Compound, Space group, Method, Calculated band gap [eV]
molybdenum dioxide, "I41/amd, #141", r2SCAN+U, 0.00